Computed values

| Formula | Symmetry | Case | Theory | Remark | Result |
|---|---|---|---|---|---|
| (010) monoclinic Sc4BBrCl4 surface | C2/m, No. 12 | 3.6 Å thick | vdW-DF3-opt2 | - | E_vac − E_VBM 3.34 eV |
| tetragonal magnesium yttrium tin nitride (Mg2YSnN) | P4/mmm, No. 123 | neutral antisite tin on the yttrium sublattice, 30 atoms per supercell, pure elements as reference | DFT (r2SCAN) | - | E_f 4.55 eV |
| monoclinic Bi3TeSe3 | P21/m, No. 11 | - | DFT-PBEsol | - | enthalpy of formation -0.24 eV atom⁻¹ |
| tetragonal La2IrIn8 intermetallic | P4/mmm, No. 123 | neutral antisite indium on the lanthanum sublattice, 33 atoms per supercell, pure elements as reference | DFT-PBEsol | - | E_f 2.96 eV |
| tetragonal cerium indium germanide (Ce2InGe2) | P4/mbm, No. 127 | - | DFT-PBEsol | - | incompressibility 72 GPa |
| K3NbSe2Te2 | Fmm2 | - | hybrid DFT (HSE06) | - | enthalpy of formation -1.07 eV atom⁻¹ |
| orthorhombic zinc phosphide (ZnP2) | Pna21, No. 33 | antimony-for-phosphorus substitution (site 1 of 2), substituted fraction x = 1/16 | DFT (r2SCAN) | - | cell parameter a 9.280 Å; b-axis length 5.171 Å; lattice parameter c 5.068 Å; avg. dopant–NN distance (4 neighbors) 2.525 Å; ΔV/V (per-atom volumes) 3.026 % |
| rhombohedral lanthanum iron palladium oxide (La2FePdO6) | R-3, No. 148 | (11-20) surface plane, 5.6 Å thick | HISS | not the ground state | computed band gap 1.66 eV |